Simulation summary

Crystal	Symmetry	Case	Method	Remark	Result
CoHfRhSc	F-43m, No. 216	-	HSE06 hybrid DFT	doubtful: it includes the strain energy of another functional's geometry	formation energy -0.86 eV per atom
Ag3Te	P63/mmc, No. 194	(10-10) facet, 10.7 Å thin film	optB86b-vdW	doubtful: it includes the strain energy of another functional's geometry	surface energy 0.48 J/m²